Calculated properties

crystal  symmetry  method  remark  formation energy [eV/atom]
CuZrF6  C2/m  mBEEF  doubtful: it includes the strain energy of another functional's geometry  -3.2